Within PBE, a 2D form of WMoS4 (+3% in-plane uniaxial strain perpendicular to the shortest lattice vector) is found to have an ionization energy of 5.82 eV.
Within LDA, a 2D form of Mo2SSe3 (+1.6% in-plane biaxial strain) (remark: doubtful) is found to have an ionization energy of 6.01 eV.